We ran r²SCAN+rVV10 on an m-Hf0.5Zr0.5O2 (110) slab in vacuum (P21/c, 8 cation layers) (alternating planes of hafnium and zirconium, uptake of 1 HF per 38 Å² cell on each face) (remark: not checked against measurements; sensitive to the arrangement of H) and found that its interlayer separation Δz between cation planes 1 and 2 (plane 1 on the higher-vacuum-level side) is 1.392 angstrom, its interlayer separation Δz between cation planes 2 and 3 (plane 1 on the higher-vacuum-level side) is 2.185 angstrom, its interlayer separation Δz between cation planes 3 and 4 (plane 1 on the higher-vacuum-level side) is 1.481 angstrom, its interlayer separation Δz between cation planes 4 and 5 (plane 1 on the higher-vacuum-level side) is 2.139 angstrom, its interlayer separation Δz between cation planes 5 and 6 (plane 1 on the higher-vacuum-level side) is 1.481 angstrom and its interlayer separation Δz between cation planes 6 and 7 (plane 1 on the higher-vacuum-level side) is 2.179 angstrom.